crystal & symmetry & system & theory & remark & change in the work function from the clean surface's [eV] \\
\hline
W & Im$\bar{3}$m & Si impurity on the (110) surface, unreconstructed vicinal (5 4 $\bar{1}$) surface, steps along [1$\bar{1}$1], terrace width 11.6 Å, one Si per 8.2 Å of step length, Si substituting for a surface-layer W atom in the middle of the terrace & DFT (PBEsol) & converged only to about 0.04 eV & -0.01 \\
Cu & Fm$\bar{3}$m & Bi impurity on the (111) surface, Bi substituting for an edge Cu atom of the close-packed B-type step (triangular microfacet) on unreconstructed vicinal (332), terrace width 11.7 Å, one Bi per 7.6 Å of step & DFT (PBEsol) & converged only to about 0.04 eV & -0.08 \\
Co & Fm$\bar{3}$m & In impurity on the (111) surface, surface: vicinal (332) (unreconstructed), step: B (close-packed, triangular microfacet), terrace width: 11.3 Å, line density: 1 In/7.3 Å of step, site: substitutional In_Co (top layer, mid-terrace) & DFT (PBEsol) & converged only to about 0.04 eV & -0.14 \\
Rh & Fm$\bar{3}$m & Mn impurity on the (111) surface, surface: vicinal (332) (unreconstructed), step: B (close-packed, triangular microfacet), terrace width: 12.3 Å, line density: 1 Mn/8.0 Å of step, site: substitutional Mn_Rh (top layer, mid-terrace) & DFT (PBEsol) & converged only to about 0.04 eV & 0.06 \\